{"formula": "La2AgAl7", "sg": "P4mm", "case": "neutral La vacancy (next to 16 Al), 40-atom cell, from the pure elements", "xc": "LAK", "remark": "doubtful: it includes the strain energy of another functional's geometry", "energy of formation [eV]": 3.7}
{"formula": "AcZn2PN4", "sg": "I-42m, #121", "case": "C_N center, on 1 of 16 sublattice sites", "xc": "r²SCAN", "substitution energy E_sub [eV]": 3.0}
{"formula": "antiperovskite Ni3ZnN", "xc": "PBEsol+DMFT", "largest screened d-shell local moment in the paramagnetic phase [μB]": 0.098, "max. instantaneous d moment [μB]": 1.016}
{"formula": "SrCuBi(11-20) surface", "sg": "P63/mmc, #194", "case": "6.9 Å thin film", "xc": "HSE06", "EA [eV]": 3.5}
{"formula": "CdZn2Te3", "sg": "C2221", "case": "neutral Te vacancy (next to 2 Cd and 2 Zn), 24-atom cell", "xc": "revPBE0", "theoretical widest gap in the density of states around E_F [eV]": 2.994, "theoretical energy of the lowest unoccupied state relative to the highest occupied state [eV]": 2.994}
{"formula": "CuSO4(101) surface", "sg": "P-42c, #112", "case": "7.9 Å thin film", "xc": "HSE06", "EA [eV]": 5.8}
{"formula": "InGa5As6", "sg": "P-4m2, #115", "case": "V_Ga^0 center (site 2 of 3), 24-atom cell, μ_i = μ_i(pure element)", "xc": "HSE06", "remark": "doubtful: it includes the strain energy of another functional's geometry", "energy of formation [eV]": 4.3}
{"formula": "Sc3Ti2TaN6", "sg": "C2/m", "case": "W substituting for Ti, 1 in 6", "xc": "HSE06", "remark": "doubtful: it includes the strain energy of another functional's geometry", "substitution energy E_sub [eV]": 3.5}
{"formula": "WPt2", "case": "(010) film, about 8 Å thick, with Pd for the outermost Pt", "xc": "PBEsol", "theoretical bandgap [eV]": 0.0}
{"formula": "B11 TiAu", "case": "Pd_Ti center, on 1 of 16 sublattice sites", "xc": "PBEsol", "substitution energy E_sub [eV]": 0.9}
{"formula": "Sr3Mg2", "sg": "P4/mbm, #127", "case": "Ca_Sr center (4-fold site), on 1 of 18 sublattice sites", "xc": "r²SCAN", "substitution energy E_sub [eV]": 0.0}
{"formula": "PdNi", "case": "(11-20) film, about 8 Å thick", "xc": "HSE03", "electronic density of states near the Fermi level (within about 0.2 eV) [states/eV per atom]": 0.372, "spin polarization around the Fermi energy [%]": -9.47, "maximum local spin moment [μB]": 1.267}